Task: estimate the RPBE + a wind-force scattering model result for the hop of a single Al impurity into an adjacent Rh vacancy in Rh in No. 225 (2.69 Å jump with fractional vector 0, 0.5, 0.5) (remark: the same calculation in r2SCAN missed its lab check; its sign is often wrong in transition metals).
Answer: wind effective valence times resistivity, K, with the current parallel to the atomic jump (negative sign for a wind force along the electron flow) 52 μΩ-cm

Q: What does RPBE//rev-vdW-DF2 give for SiHCl₂* → SiCl₂* + H* on the Si/Ti-terminated C54-TiSi₂(131) surface (lattice parameters a < b < c) (remark: the barrier may be too low, as DFT didn't follow the whole path)?
A: The barrier height from the adsorbed reactant to the transition state is 0.57 eV.

Task: estimate the PBEsol on HSE06 geometries result for V_N in hexagonal BN (at the measured lattice, charge 0, spin 1/2, about Cs symmetry, nucleus: N with 3 B at 1.44 to 1.45 Å, 3.12 Å from the atom with the most spin).
Answer: isotropic part of the nitrogen-14 hyperfine tensor 2.90 MHz, dipolar hyperfine coupling T of ¹⁴N (A∥ = A_iso + 2T) 0.73 MHz, ¹⁴N quadrupole coupling constant e²qQ/h 0.16 MHz and Voronoi atomic spin population ρ 0.016 electrons

Q: What does LAK give for YRh₂Si₂ in No. 139 (r2SCAN structure)?
A: The ballistic conductance per unit area across the (001) plane is 0.583 ×10¹⁵ S/m², the ballistic conductance per unit area across the (100) plane is 0.417 ×10¹⁵ S/m², the ballistic conductance per unit area across the (110) plane is 0.406 ×10¹⁵ S/m², the ballistic conductance per unit area across the (101) plane is 0.440 ×10¹⁵ S/m² and the ballistic conductance per unit area across the (111) plane is 0.428 ×10¹⁵ S/m².

Task: estimate the r²SCAN with half a core hole result for a hydroxyl's O at interstitial H (charge +1) in amorphous In-Ga-Zn-O (In:Ga:Zn = 4:2:3) (remark: such values missed their lab check; a learned potential made the glass; some sites aren't minima in HSE06; some sites include a lasting rearrangement of the glass).
Answer: centroid of the O K-edge X-ray absorption spectrum between 528 and 548 eV, broadened by 1 eV, aligned to the experimental peak of ZnO and averaged over 16 sites 540.01 eV, centre of gravity of the oxygen K-edge X-ray absorption from 528 to 548 eV, with 1 eV broadening and the energy scale set by the measured ZnO peak, smallest of 16 site values 539.59 eV, O K-edge NEXAFS centroid position over 528–548 eV, highest among 16 sites, after broadening by 1 eV and aligning to the peak measured for ZnO 540.37 eV, 1σ of the O K-edge XANES centroid (N = 16 sites) 0.21 eV, intensity-weighted mean energy of the O K-edge absorption from 528 to 548 eV, averaged over the 3 sites bonded to 2 indium and 1 zinc atoms, with 1 eV broadening and calibration to the measured peak of ZnO 540.15 eV and intensity-weighted mean energy of the O K-edge absorption from 528 to 548 eV, averaged over the 6 sites bonded to 1 indium and 2 zinc atoms, with 1 eV broadening and calibration to the measured peak of ZnO 539.95 eV

Task: estimate the harmonic transition-state theory on optB88-vdW//rev-vdW-DF2 result for Al(Me-amd)(CH₃)₂(ads) → Al(CH₃)₂(ads) + Me-amd(ads) on IrAl(110) (Al/Ir-terminated) (Me-amd: N,N'-dimethylacetamidinate) (remark: the same calculation in rev-vdW-DF2 missed its lab check on barriers).
Answer: log10 of the forward rate coefficient in s⁻¹ at 200 °C 12.2, log10 of the forward rate coefficient in s⁻¹ at 300 °C 12.5, log10 of the forward rate coefficient in s⁻¹ at 400 °C 12.7, lg(k_rev/s⁻¹) at 300 °C, site-normalised, unit coverages 13.0 and log10 of the probability of reaction per surface impingement from the gas at 300 °C 0.0

Q: What does rev-vdW-DF2 give for the reaction CH₂C(C)CH* + O* → CH₂C(C)C* + OH* on the Ru(0001) surface (remark: this method missed its lab check)?
A: The activation barrier with respect to the separately adsorbed reactants is 1.85 eV.

Q: What does r²SCAN with HSE06 band edges give for As_C in C in No. 227 (remark: a further charge may be stable; this method missed its lab check)?
A: The maximum stable charge state, q_max is 1 e and the lower limit of the stable charge states is 0.00 e.

Task: estimate the r²SCAN ΔSCF on r²SCAN+rVV10 geometries result for a C atom (in C4H4; bonded to H and 2 C, and to W of the surface) of reacted thiophene (split into C4H4 (on W) and S (on W)) on bare (110)-oriented tungsten surface (coverage 0.88 per nm²) (remark: not checked against measurements; other products may be lower).
Answer: core-level C 1s binding-energy shift (relative to C bonded to H and 2 C in gaseous thiophene, after adding the adsorbate-free surface's work function) -1.47 eV, initial-state part of the C 1s shift (relative to C bonded to H and 2 C in gaseous thiophene, after adding the adsorbate-free surface's work function) 1.63 eV and final-state (screening) part of the C 1s shift (relative to C bonded to H and 2 C in gaseous thiophene, after adding the adsorbate-free surface's work function) -3.10 eV

Task: estimate the scalar-relativistic r²SCAN result for an isolated pair of neutral As and Cd atoms (lowest electronic state found, classical scattering by the repulsive part of the potential, by centre-of-mass energy) (remark: not checked against measurements).
Answer: momentum transfer cross-section σmt at a collision energy of 100 eV 4.53 Å², momentum transfer cross-section σmt at a collision energy of 300 eV 2.93 Å², momentum transfer cross-section σmt at a collision energy of 1000 eV 1.63 Å² and momentum transfer cross-section σmt at a collision energy of 3000 eV 0.852 Å²

Q: What does r²SCAN+rVV10 give for Ge-doped m-Hf₀.₅Zr₀.₅O₂ (space group P21/c), 3.12 cat.% Ge, with uncompensated O vacancies at 1.56% of O sites (stress-free, one quasi-random Zr16Hf15GeO63 cell)?
A: The average QTAIM atomic charge of Ge is 1.37 e, the average QTAIM atomic charge of Hf is 2.72 e, the average QTAIM atomic charge of Zr is 2.68 e and the average QTAIM atomic charge of O is -1.35 e.

Task: estimate the ωB97X-D3(BJ) result for the transition state for formation of BCl₂SiH₃ and SiH₃Cl from BCl₃ and Si₂H₆ by homogeneous vapor-phase silylation (singlet path).
Answer: absolute frequency of the imaginary mode 139 cm-1, Cl–Si bond length (additional bond between the reactants) 2.58 Å, Mayer bond order of the additional Cl–Si bond between the two reactants 0.32, B–Si bond length (additional bond between the reactants) 2.36 Å, Mayer bond order of the additional B–Si bond between the two reactants 0.26 and Hirshfeld charge of the first reactant fragment -0.15 e

Q: What does HSE06 ΔSCF give for an O atom (bonded to 1 Si at 1.67 Å and 2 In at 2.09 to 2.24 Å; 2.7 Å from the defect's centre; 0.3 Å into the amorphous SiO2 from the interface) at an O vacancy with added 2 F (charge 0; 1.3 Å into the amorphous InGaZnO4 from the interface) in a stack of amorphous InGaZnO₄ capped with amorphous SiO₂ (remark: atoms' shifts narrowly missed their lab check; one small model of the interface; includes this model's interface dipole)?
A: The O 1s core-level shift with respect to the mean binding energy in the interior of a-InGaZnO₄ without the defect is 1.63 eV.

Task: estimate the r²SCAN-D4/SMD//B3LYP-D4 with no outer waters result for the aqueous conversion of [Cu(CH5N)(H2O)3]⁺ (roughly seesaw, singlet, ligand bound by 1 amine N) to [Cu(CH5N)(H2O)]⁺ (linear, singlet, ligand bound by 1 amine N) (balanced by liquid water; ligand, in any protonation state: methylamine) (remark: not checked against measurements).
Answer: change in standard Gibbs free energy at 25 °C -7.1 kJ/mol

Q: What does r²SCAN give for the Σ75 (7-51)[11-2] symmetric tilt grain boundary in fcc Ir (remark: this method missed its lab check)?
A: The grain-boundary energy γGB is 1.757 J/m2 and the excess volume divided by interface area, δV is 0.35 Å.

Task: estimate the B2GP-PLYP-D3(BJ)//ωB97X-D3(BJ) result for gaseous BH3(OMe2) (name: (dimethyl ether)trihydridoboron) (remark: not checked against measurements).
Answer: vertical IP 10.48 eV and adiabatic ionisation potential (AIP) 8.88 eV

Task: estimate the ωB97M-V//ωB97X-D3(BJ) result for the gas-phase dissociation InMe2(OiPr)⁻ → InMe2 + OiPr⁻ (remark: not checked against measurements).
Answer: D(0 K) 2.26 eV

Task: estimate the r²SCAN-D4//ωB97X-D3(BJ) result for the gas-phase dissociation SeH(tBu) → SeH + tBu (remark: not checked against measurements).
Answer: D_0 2.29 eV

Task: estimate the harmonic transition-state theory on RPBE//rev-vdW-DF2 result for splitting of chemisorbed TiF₂ into adsorbed TiF and a fluorine adatom on Al-terminated Al₃Ti(110).
Answer: log10 of the forward rate coefficient in s⁻¹ at 200 °C 5.7, log10 of the forward rate coefficient in s⁻¹ at 300 °C 7.2, log10 of the forward rate coefficient in s⁻¹ at 400 °C 8.2 and lg(k_rev/s⁻¹) at 300 °C, site-normalised, unit coverages 10.1

Q: What does LAK on r²SCAN geometries give for a Ga atom (bonded to 5 O; 3.73 Å from the defect) at interstitial H (charge +1; as a hydroxyl; nearest metals Ga at 2.4 Å, Ga at 2.5 Å, Ga at 2.6 Å, Ga at 2.6 Å and Ga at 2.7 Å) in Ga₂O₃ in the amorphous state (remark: such values missed their lab check; a learned potential made the glass)?
A: The gallium-71 quadrupolar coupling C_Q is 14.9 MHz.

Q: What does HSE06 give for a vacant O site near the interface of amorphous Al₂O₃ on bixbyite-phase In₂O₃(001) (2.4 Å into the bixbyite In2O3 from interface 1, at a site bonded to 4 In) (remark: one site in one model)?
A: The net spin moment of the cell at charge +1 is 1 μB, the d_min(In–In) across the vacancy, q = +1 is 3.54 Å and the peak single-atom spin from Hirshfeld population analysis, on In, in the +1 charge state is 0.16 μB.

Task: estimate the HSE06 on r²SCAN geometries result for a Ga atom (bonded to 4 O; 2.26 Å from the defect) at interstitial H (charge -1; as a hydroxyl; nearest metals Ga at 2.3 Å, Zn at 2.4 Å, Zn at 2.7 Å, Ga at 2.8 Å and In at 2.9 Å) in amorphous InGaZnO4 of low density (5.53 g/cm³) (remark: such values missed their lab check; a learned potential made the glass; metals trap two of the electrons, and in HSE06 such forms are almost never as stable as charge +1).
Answer: gallium-71 quadrupolar coupling C_Q 22.2 MHz

Task: estimate the r²SCAN-D4//ωB97X-D3(BJ) result for the gas-phase DEA channel Rh(CO)₂(NO) + e⁻ → Rh(CO)(NO)⁻ + CO (remark: not checked against measurements).
Answer: thermodynamic energy threshold E_thr at 0 K 0.05 eV

Q: What does r²SCAN+rVV10 give for the reaction Hf(OtBu)4 → C16H35HfO4* + H* (by C-H scission; Hf(OtBu)4 = tetrakis(tert-butoxo)hafnium) at a full inhibitor layer of ethanol (bound by EtOH → C2H5O* + ½ H2; 4.7 per nm²) on Cu (111), bare (1.48 nm² cell) (remark: an unconfirmed saddle; the inhibitors move aside, over an unknown barrier)?
A: The Bader net atomic charge of the reacting C at the saddle point is -0.18 e and the Bader net atomic charge of the reacting H at the saddle point is -0.12 e.

Task: estimate the r²SCAN molecular dynamics result for a recoiling Si atom in Si in Fd-3m (bonded to 4 Si, 144-atom cell at 0 K, kicked along [-0.33 -0.95 -1], 49° from pointing at a bonded neighbour, on a line that passes 0.9 Å from the Si atom 3.7 Å ahead).
Answer: peak kinetic energy of any non-PKA atom (6.91 eV recoil) 2.2 eV, peak kinetic energy of any non-PKA atom (8.29 eV recoil) 2.4 eV, peak kinetic energy of any non-PKA atom (9.95 eV recoil) 3.3 eV, peak kinetic energy of any non-PKA atom (10.9 eV recoil) 4.3 eV and peak kinetic energy of any non-PKA atom (11.9 eV recoil) 1.0 eV

Task: estimate the harmonic transition-state theory on r²SCAN+rVV10//rev-vdW-DF2 result for the reaction H2* → 2 H* on Al-terminated θ-CuAl2(001) precovered with 8.2 CH3 per nm² (1.46 nm² cell) (remark: the same calculation in rev-vdW-DF2 missed its lab check on clean surfaces' barriers; the surface itself rearranges).
Answer: log10 of the forward rate coefficient in s⁻¹ at 200 °C 0.9, log10 of the forward rate coefficient in s⁻¹ at 300 °C 2.4, log10 of the forward rate coefficient in s⁻¹ at 400 °C 3.5, lg(k_rev/s⁻¹) at 300 °C, site-normalised, unit coverages 3.2 and log10 of the reactive sticking coefficient at 300 °C, neglecting site blocking by the layer -9.3

Q: What does PBE0-D3(BJ) on r²SCAN+rVV10 geometries give for one Ar atom in amorphous silicon oxycarbide with 9% C and no H (modelled as Si42C10O64) (at one cell's lowest site, centred 3.38 Å from the nearest atom of the undisturbed glass, closest contact Ar to O 3.39 Å) (remark: not checked against measurements; the glass is a bond-switching model)?
A: The solution energy (relative to the free gas, negative if bound) is -0.26 eV.

Task: estimate the HSE06 (partly with r²SCAN force constants) + T-matrix and Boltzmann transport result for Alᵢ in cubic BP (charge +3, no free-carrier scattering) (remark: the same calculation in r2SCAN missed its lab check on dopants that give free carriers; from a small supercell, whose images affect the defect strongly).
Answer: number density of defects degrading the 300 K lattice thermal conductivity by 10% 5.9e+18 cm^-3 and number density of defects degrading the 300 K lattice thermal conductivity by 50% 9.2e+19 cm^-3

Q: What does rev-vdW-DF2 give for the CH₃NH₂ adsorbate on the Al/Ni-terminated NiAl(110) facet?
A: The shortest N-Al distance (adsorbate N, surface Al) is 2.09 Å, the intra-adsorbate C–H bond length is 1.10 Å, the intra-adsorbate C–N bond length is 1.48 Å and the intra-adsorbate N–H bond length is 1.03 Å.

Q: What does transition-state theory on r²SCAN+rVV10 give for the reaction O-H* + MoCl5 → O-MoCl4* + HCl at a full inhibitor layer of hexanethiol (bound by HexSH + OH* → C6H13S* + H2O; 4.5 per nm²), less one molecule per cell, on amorphous Al2O3 with 7.2 OH per nm² (1.11 nm² cell, gas at 10 Pa) (remark: not checked against measurements; one patch of a glass that a learned potential made; the slab has a lower form; with estimated vibrations)?
A: The log10 A (s⁻¹), reaction from the adsorbed state, 400 °C is 10.3 and the log10 of the surface reaction rate constant relative to the adsorbed state, k in s⁻¹, T = 400 °C is -1.4.

Task: estimate the rev-vdW-DF2 result for an antiparallel bilayer of HfSe2 in AbC AcB stacking (at -2% biaxial strain, sites lettered from the bottom, anions in capitals) (remark: not checked against measurements; rough, as the gap is nearly or fully closed).
Answer: change in electrostatic potential from the bottom vacuum to the top vacuum 94.2 mV, interlayer C-mode frequency (rigid-layer approximation) 11.8 cm-1, interlayer breathing mode of rigid layers 27.5 cm-1 and change in average atomic-site electrostatic potential from the bottom layer to the top layer 80.7 mV

Task: estimate the CCSD(T)//ωB97X-D3(BJ) result for the gas-phase dissociation Ti(NMe2)(OH)2 → Ti(OH)2 + NMe2 (remark: not checked against measurements).
Answer: D_0 3.75 eV